Calculations on a (010) slab of TaW3Mo [No. 42] (6.7 Å thick film) with DFT (r2SCAN) yield a DOS near E_F (about ±0.2 eV) of 0.829 states/eV per atom.